crystal; symmetry; case; theory; result
(100)-oriented tetragonal CdMgTe2 surface; P-4m2; terminated by half a layer of CdTe, with MgTe beneath, from the bulk band edges; r²SCAN+rVV10; electron affinity (EA) 3.91 eV
tetragonal LaOSbZn; P4/nmm; Al replacing Zn; HSE06 hybrid DFT; "ε(+/0) − E_v 0.58 eV; E_c − ε(+/0) 0.00 eV"